Calculated properties

According to DFT-r2SCAN, Y₂MgRh₄P₃ (space group No. 115) has a CIE L* of 73, a color coordinate a* of -2, a b* coordinate in CIELAB colour space of 1 and a C* of 2.
At the DFT-r2SCAN level, CaGaSi (space group No. 194) shows a CIE L* of 70, a color coordinate a* of -9, a b* coordinate in CIELAB colour space of -5 and a C* of 11.